WMoPt2 (P4/mmm) by DFT-r2SCAN → bulk elastic modulus 305 GPa